When Cu2PdCo2 (C2/m, monoclinic) is calculated with EAM (force field), the compression modulus is 135 GPa.

When ZnSn2N (P6_3/mmc, hexagonal) is calculated with PBEsol, the compression modulus is 67 GPa.

When WRu6Ti5 (Cmmm) is calculated with PBEsol, the compression modulus is 248 GPa.

We ran rVV10 on Mo3Se4 (R-3m) (remark: not the ground state) and found that its compression modulus is 53 GPa.